First-principles data

Within HSE06 (relaxed in HSE06), substitutional N at the O site in low-density amorphous InGaZnO₄ (ρ = 5.24 g/cm³) (remark: a learned potential made the glass; not checked against measurements, and a related check on crystals missed) is found to have a standard deviation of the (+1/-1) charge transition level over sites of 0.23 eV, a standard deviation of the (+1/0) charge transition level over sites of 0.36 eV, a standard deviation of the (0/-1) charge transition level over sites of 0.35 eV, a σ[ε(+1/-1) − EV] over sites of 0.25 eV, a σ[ε(+1/0) − EV] over sites of 0.37 eV and a σ[ε(0/-1) − EV] over sites of 0.36 eV.